| Compound | Symmetry | Functional | abs(CQ) for Zn [MHz] | Highest nuclear quadrupole resonance frequency of zinc [MHz] |
|---|---|---|---|---|
| CaYMgZn | P4mm | DFT (r2SCAN) | 0.613 | 0.184 |